Computed values

formula, case, theory, dNN(Mg–Ge) at q = 0 [Å], "Mg off-site displacement, q = 0 [Å]", dNN(Mg–Ge) at q = -1 [Å], "Mg off-site displacement, q = -1 [Å]", dNN(Mg–Ge) at q = -2 [Å], "Mg off-site displacement, q = -2 [Å]"
germanium-I, substitutional Mg dopant, HSE06, 2.49, 0.22, 2.49, 0.16, 2.46, 0.08